At the r2SCAN meta-GGA level, orthorhombic Er₇Ni₂Te₂ (erbium nickel telluride) in No. 44 shows a net moment without 4f moments of 0.43 μB per formula unit, a magnetisation without 4f moments of 0.018 T and a spin polarisation at Fermi level percent without 4f moments of 9.